DFT results

Ge(100)-(2×1), with one H on each dimer atom, SiHCl3 adsorbed, 1.28 nm² cell by HSE06-D3(BJ)//r2SCAN+rVV10 (remark: not checked against measurements) → energy change on adsorption of the intact molecule (negative if bound) -0.47 eV
Mo(PhEt)2-exposed amorphous TiO2 (4.1 OH·nm⁻²) carrying O-Mo(PhEt)(PhEt·H)* from reaction with O-H*, reaction Mo(PhEt)(PhEt·H)* + H2 → MoH(PhEt)* + PhEt·H2, simulation cell cross-section 1.46 nm² by HSE06-D3(BJ)//r2SCAN+rVV10 (remark: not checked against measurements; one patch of a glass that a learned potential made; other bonds change too; the precursor's own reaction is doubtful) → ΔE, separated reactants → adsorbed products 0.43 eV, E(separated products) − E(separated reactants) 1.38 eV, product desorption energy 0.95 eV
bare TiN(100) slab, TiBr4 adsorbed on a full inhibitor layer of aniline (bound by aniline → C6H6N* + ½ H2; 4.5 per nm²), less one molecule per cell,, simulation cell cross-section 1.78 nm² by rev-vdW-DF2//r2SCAN+rVV10 (remark: not checked against measurements) → energy change on adsorption of the intact molecule (negative if bound) -0.54 eV
amorphous Al2O3 with 7.2 OH per nm², H2 adsorbed on a full inhibitor layer of (dimethylamino)dimethyl(octyl)silane (bound by SiMe2(nOct)(NMe2) + H* → SiC10H23* + C2H7N; 2.7 per nm²), 1.11 nm² cell by transition-state theory on ωB97M-V//r2SCAN+rVV10 (remark: r2SCAN+rVV10 missed its lab check on layers' densities and losses; includes a surface proton's move; one patch of a glass that a learned potential made; the slab has a lower form) → lg(k_des/s⁻¹), molecular desorption, T = 150 °C 12.8, lg(k_des/s⁻¹), molecular desorption, T = 250 °C 13.0
a-Si2N2O with NH2, OH and NH surface densities of 1.7, 3.4 and 3.4 nm⁻², reaction O-H* + Hf(MeCp)2Me(OMe) → O-Hf(MeCp)2Me* + MeOH (Hf(MeCp)2Me(OMe) = methoxo(methyl)bis(methylcyclopentadienyl)hafnium), surface cell area 1.18 nm², p = 10 Pa by transition-state theory on ωB97M-V//r2SCAN+rVV10 (remark: r2SCAN+rVV10 missed its lab check on sticking probabilities; its edge-sharing tetrahedra may be unusually reactive; one patch of a glass that a learned potential made; the slab has a lower form) → base-10 logarithm of the per-site net rate in s⁻¹ at 150 °C, assuming no competing reactions 2.5, base-10 logarithm of the per-site net rate in s⁻¹ at 250 °C, assuming no competing reactions 1.3, base-10 logarithm of the per-site net rate in s⁻¹ at 350 °C, assuming no competing reactions 0.5, base-10 logarithm of the per-site net rate in s⁻¹ at 450 °C, assuming no competing reactions -0.1
clean W(110), reaction Hf(MeCp)2Me2 → Hf(MeCp)Me2* + MeCp* (Hf(MeCp)2Me2 = dimethylbis(methylcyclopentadienyl)hafnium) at a full inhibitor layer of butanethiol (bound by BuSH → C4H9S* + ½ H2; 6.1 per nm²), simulation cell cross-section 1.48 nm² by optB88-vdW//r2SCAN+rVV10 (remark: not checked against measurements; a structure isn't fully relaxed; a surface atom is drawn up, over an unknown barrier; its electronic state is in doubt; the inhibitors move aside, over an unknown barrier; the top may be a constrained point on the way into the layer) → ΔE‡ relative to the separated reactants 9.16 eV
pristine cubic TaN(100), distorted, reaction Hf(NMe2)4 → C8H23HfN4* + H* (by C-H scission, on the surface's metal atoms; Hf(NMe2)4 = tetrakis(dimethylamido)hafnium) at a full inhibitor layer of aniline (bound by aniline → C6H6N* + ½ H2; 3.9 per nm²), less one molecule per cell,, surface cell area 1.54 nm², p = 10 Pa by transition-state theory on rev-vdW-DF2//r2SCAN+rVV10 (remark: not checked against measurements; from a constrained structure, not a true saddle; its electronic state is in doubt; the ideal slab's distortion is peculiar to this cell; with estimated vibrations) → base-10 logarithm of the per-site net rate in s⁻¹ at 150 °C, assuming no competing reactions -14.1, base-10 logarithm of the per-site net rate in s⁻¹ at 250 °C, assuming no competing reactions -13.1, base-10 logarithm of the per-site net rate in s⁻¹ at 350 °C, assuming no competing reactions -12.3
amorphous HfO2 with 6.7 OH per 100 Å² of surface, reaction O-H* + Hf(MeCp)2Me2 → O-Hf(MeCp)2Me* + CH4 (Hf(MeCp)2Me2 = dimethylbis(methylcyclopentadienyl)hafnium) at a full inhibitor layer of acetylacetone (enol) (bound by Hacac + OH* → C5H7O2* + H2O; 3.3 per nm²), simulation cell cross-section 1.19 nm² by optB88-vdW//r2SCAN+rVV10 (remark: not checked against measurements; from a constrained structure, not a true saddle; one patch of a glass that a learned potential made) → ΔE‡ relative to the separated reactants 2.72 eV, reaction barrier from the adsorbed state 3.68 eV, shift of the transition-state energy by the inhibitor, inhibited less uninhibited surface, each at its best site 3.31 eV
rutile SnO2(110), hydroxylated (terminal OH: 4.7 nm⁻², bridging OH: 4.7 nm⁻²), reaction O-H* + Ru(EtCp)2 → O-Ru(EtCp)* + EtCpH (Ru(EtCp)2 = bis(ethylcyclopentadienyl)ruthenium), simulation cell cross-section 1.29 nm² by rev-vdW-DF2//r2SCAN+rVV10 (remark: not checked against measurements; sensitive to the slab's thickness) → E(separated products) − E(separated reactants) 1.19 eV
GaN(0001) with 3/4 ML OH and 1/4 ML H2O on the top-layer Ga atoms, RuO4 adsorbed, surface cell area 1.05 nm², p = 10 Pa by transition-state theory on HSE06-D3(BJ)//r2SCAN+rVV10 (remark: not checked against measurements; the polar slab has an unscreened field; the slab has a lower form) → log₁₀ of the equilibrium fractional surface coverage of the undissociated molecule at 250 °C, reactions excluded -7.9
amorphous SiO2 with 4.1 OH per 100 Å² of surface, reaction O-H* + Ru(tmm)(CO)3 → O-Ru(CO)3(tmm·H)* (Ru(tmm)(CO)3 = tricarbonyl(trimethylenemethane)ruthenium) at a full inhibitor layer of 1,3-diisopropylimidazol-2-ylidene (bound by IiPr + H* → C9H17N2*; 0.7 per nm²), surface cell area 1.45 nm², p = 10 Pa by transition-state theory on optB88-vdW//r2SCAN+rVV10 (remark: not checked against measurements; one patch of a glass that a learned potential made; the product can fall back, so it assumes a further step that takes 1 s; the slab has a lower form; with estimated vibrations) → base-10 logarithm of the per-site net rate in s⁻¹ at 150 °C, assuming no competing reactions -3.7, base-10 logarithm of the per-site net rate in s⁻¹ at 250 °C, assuming no competing reactions -5.5, base-10 logarithm of the per-site net rate in s⁻¹ at 350 °C, assuming no competing reactions -6.9
wurtzite-structure (B4) CoO(0001) with 5.7 bridging OH per nm², standing in for the native oxide of cobalt, reaction Ru(cymene)(chd) → C16H21Ru* + H* (by C-H scission, and then H2O leaves to the gas, taking the surface's OH with it; Ru(cymene)(chd) = (1,3-cyclohexadiene)(p-cymene)ruthenium), simulation cell cross-section 1.40 nm² by r2SCAN+rVV10 → H–O separation at the saddle point for the bond that forms 1.27 Å, C–Co separation at the saddle point for the bond that forms 2.18 Å, C–H separation at the saddle point for the bond that breaks 1.44 Å, lower bound on the imaginary frequency of the transition state 1247 1/cm
clean Ru(0001), tris(dimethylamino)silane adsorbed on a full inhibitor layer of butanethiol (bound by BuSH → C4H9S* + ½ H2; 5.7 per nm²), simulation cell cross-section 1.57 nm² by r2SCAN+rVV10 (remark: not checked against measurements) → energy change on adsorption of the intact molecule (negative if bound) -0.54 eV
clean Cu(111), reaction [C2H2N3]* + Ru(tmm)(CO)3 → [C2H2N3]Ru(tmm)(CO)2* + CO (Ru(tmm)(CO)3 = tricarbonyl(trimethylenemethane)ruthenium) at a full inhibitor layer of 1,2,4-triazole (bound by triazole → C2H2N3* + ½ H2; 5.4 per nm²), less one molecule per cell,, surface cell area 1.48 nm², p = 10 Pa by transition-state theory on rev-vdW-DF2//r2SCAN+rVV10 (remark: not checked against measurements; with estimated vibrations) → Arrhenius activation energy for desorption of the gaseous product at 250 °C 0.25 eV, decadic logarithm of the rate constant for release of the gaseous product from the surface in s⁻¹ at 250 °C 12.1
Si0.5Ge0.5(100)-(2×1), with one H on each dimer atom, reaction Ge-H* + SiH3Cl → Ge-SiH3* + HCl, 1.22 nm² cell, gas at 10 Pa by transition-state theory on rev-vdW-DF2//r2SCAN+rVV10 (remark: this method missed its lab check on sticking probabilities; one random arrangement of the alloy; with estimated vibrations) → base-10 logarithm of the per-site net rate in s⁻¹ at 150 °C, assuming no competing reactions -14.0, base-10 logarithm of the per-site net rate in s⁻¹ at 250 °C, assuming no competing reactions -11.0, base-10 logarithm of the per-site net rate in s⁻¹ at 350 °C, assuming no competing reactions -8.9, base-10 logarithm of the per-site net rate in s⁻¹ at 450 °C, assuming no competing reactions -7.4
clean Rh(111), tricarbonyl(trimethylenemethane)ruthenium adsorbed on a full inhibitor layer of (dimethylamino)trimethylsilane (bound by SiMe3(NMe2) → SiC5H14N* + ½ H2; 2.0 per nm²), surface cell area 0.99 nm², p = 10 Pa by transition-state theory on rev-vdW-DF2//r2SCAN+rVV10 (remark: not checked against measurements; its electronic state is in doubt; r2SCAN+rVV10's magnetism here may be an artefact; with estimated vibrations) → log₁₀ of the equilibrium fractional surface coverage of the undissociated molecule at 250 °C, reactions excluded -8.1